Relaxed structures from a DFT study of one impact of a neutral 25 eV Ar atom on fluorinated monoclinic HfO2(-111), with 18.3 F per nm²; on a line that passes 0.66 Å from F 1.8 Å above the top and 1.29 Å from F 1.0 Å above the top

They can include metastable forms, forms that only their symmetry keeps from distorting, and reference structures, such as a clean host or a free molecule. Many lattices were held, and may come from another functional. Learned potentials proposed many of the starting structures, and made any amorphous part.

A slab after an impact (48 F, 36 Hf and 48 O atoms), relaxed in r2SCAN with the first 45 atoms held:
132
Lattice="11.8704 0 0 -4.9449 11.0328 0 0 0 24.8" pbc="T T F"
F 9.338 1.95 2.002
F 3.736 5.632 2
F -1.868 9.308 2
F 6.496 1.331 2.55
F 0.893 5.012 2.549
F 7.156 8.689 2.55
F 2.478 2.905 2.79
F 8.741 6.584 2.793
F 3.136 10.257 2.793
F -0.059 2.375 2.91
F 6.208 6.051 2.912
F 0.603 9.726 2.913
F 7.902 3.656 3.112
F 2.297 7.333 3.113
F -3.308 11.009 3.113
F 10.588 0.273 3.436
F 4.982 3.952 3.436
F -0.624 7.63 3.437
O 4.238 0.622 3.831
Hf 9.644 2.478 3.787
O -1.368 4.301 3.831
Hf 4.039 6.155 3.787
O 4.898 7.978 3.832
Hf -1.566 9.832 3.787
Hf 6.326 0.195 4.047
Hf 0.721 3.875 4.045
Hf 6.986 7.552 4.046
Hf 3.796 2.488 4.232
Hf -1.809 6.166 4.234
Hf 4.457 9.844 4.234
F 8.348 0.873 4.5
F 2.743 4.551 4.499
F -2.862 8.229 4.502
Hf 0.484 0.349 4.714
Hf 6.749 4.027 4.713
Hf 1.144 7.705 4.713
F 1.806 2.053 4.871
O 5.873 2.157 4.941
F 8.072 5.729 4.874
O 0.267 5.835 4.941
F 2.467 9.407 4.875
O 6.533 9.512 4.942
O -0.677 2.062 5.205
O 5.588 5.74 5.205
O -0.017 9.419 5.206
O 8.501 3.227 5.456
O 2.896 6.918 5.456
O -2.713 10.581 5.46
O 3.796 2.929 6.197
O -1.8 6.588 6.165
O 4.478 10.268 6.166
O 6.588 0.233 6.485
O 0.981 3.825 6.468
O 7.272 7.538 6.462
O 0.226 0.262 6.829
O 6.481 3.924 6.823
O 0.854 7.617 6.815
Hf 5.47 2.001 7.134
Hf -0.081 5.644 7.079
Hf 6.171 9.306 7.08
O 4.195 0.443 7.279
Hf -0.281 2.307 7.305
O -1.394 4.092 7.3
Hf 5.967 5.98 7.294
O 4.893 7.757 7.27
Hf 0.368 9.678 7.3
O 9.63 1.678 7.526
Hf 8.54 3.467 7.497
O 4.042 5.347 7.508
Hf 2.917 7.13 7.528
O -1.577 9.041 7.532
Hf -2.681 10.821 7.528
Hf 8.34 0.109 7.696
Hf -2.856 7.479 7.709
Hf 2.737 3.818 7.769
O 8.027 5.524 8.017
O 2.401 9.215 7.957
O 1.764 1.864 8.093
O 1.666 5.564 8.182
O -3.971 9.225 8.322
O 7.243 1.923 8.362
O -1.184 6.541 8.621
O 5.085 10.174 8.614
O 4.397 2.91 8.738
O -0.25 2.587 9.392
O 5.951 6.091 9.388
O 0.413 9.98 9.352
O 8.895 3.676 9.645
O 3.422 7.539 9.571
O -2.285 11.005 9.61
O 3.045 10.963 9.836
F 0.145 0.002 9.889
O -3.216 7.282 9.896
F 0.802 7.478 9.957
Hf 7.749 5.445 10.106
Hf 2.139 9.083 10.081
Hf 1.491 1.637 10.184
O 2.24 3.569 10.241
F -0.017 5.005 10.246
F 6.476 3.661 10.274
F 6.17 8.509 10.364
F 5.566 1.299 10.475
Hf 7.697 1.882 10.635
Hf -1.114 6.967 10.552
Hf 5.097 10.541 10.556
O 9.724 1.422 10.839
Hf 4.397 3.289 10.757
Hf -3.679 9.238 10.787
Hf -1.318 3.285 10.978
Hf 4.759 6.912 11.02
O -1.574 8.838 10.998
Hf -0.705 10.662 11.069
O 3.869 5.141 11.172
F 3.293 1.678 11.411
F -2.26 5.438 11.381
F 3.835 9.199 11.441
Hf 1.71 5.185 11.631
F 6.667 5.893 11.725
F 1.058 9.571 11.713
F 0.249 1.93 11.753
F -3.016 10.841 11.847
F 2.53 7.009 11.903
F 8.654 3.232 12.018
F 6.419 10.188 12.007
F 7.403 0.913 12.233
F 0.114 6.56 12.161
F 8.089 8.181 12.344
F 5.344 3.045 12.408
F -0.16 4.139 12.411
F 5.017 7.458 12.811
F -0.59 10.946 12.936
F 2.258 4.316 13.187
